Simulation summary

LAK on r2SCAN geometries run on low-density a-InGaZnO₄ model with ρ = 5.53 g·cm⁻³, H atom (neighbours Zn at 1.62 Å (which has 3 O), Zn at 1.69 Å (3 O); nearest O at 2.75 and 2.84 Å) at an O vacancy holding one H (charge 0; as H on metal; the missing O was bonded to 1 In and 2 Zn; nearest metals Zn at 1.3 Å, Zn at 2.1 Å, In at 2.1 Å, Ga at 3.1 Å and Zn at 3.7 Å) (remark: a learned potential made the glass; it may ionize in a larger cell; this form is never the stable one in HSE06) finished: net s spin on the atom (in its PAW sphere) = 0.026 electrons